| Formula | Space group | Case | Method | Remark | Result |
|---|---|---|---|---|---|
| CdHfF6 | #148 | - | PBEsol | doubtful | directional harmonic mean hole mass ⟨1/mh*⟩⁻¹ 0.996 mₑ |
| CuBiW2O8 | #1 | at 5 GPa | PBEsol | doubtful | directional harmonic mean hole mass ⟨1/mh*⟩⁻¹ 3.069 mₑ |
| ordered W0.75Mo0.25S2 | #44 | at 4 GPa | r²SCAN+D3(BJ) | - | directional harmonic mean hole mass ⟨1/mh*⟩⁻¹ 0.565 mₑ |
| CsSnF3 | R3c | - | r2SCAN | - | directional harmonic mean hole mass ⟨1/mh*⟩⁻¹ 1.293 mₑ |
| HfSiO4 (hafnium silicate) | #65 | +2.4% biaxial strain in the (010) plane | r2SCAN | - | directional harmonic mean hole mass ⟨1/mh*⟩⁻¹ 1.641 mₑ; mean in-plane stress σ∥ (positive = tensile) 17.42 GPa |
| Sr2YBiO2Te3 | #8 | +2.4% biaxial strain in the (001) plane | r2SCAN | - | directional harmonic mean hole mass ⟨1/mh*⟩⁻¹ 0.651 mₑ; energy relative to the unstrained structure 6.467 meV per atom; mean in-plane stress σ∥ (positive = tensile) 1.499 GPa |
| AgCd2AlS4 | #40 | - | PBEsol | - | directional harmonic mean hole mass ⟨1/mh*⟩⁻¹ 0.388 mₑ; ΔE relative to the I-42m configuration 57.11 meV per atom |
| NaNbO3 (sodium niobate) | #99 | +5.4% shear strain between [001] and [110] | PBEsol | doubtful | directional harmonic mean hole mass ⟨1/mh*⟩⁻¹ 1.591 mₑ |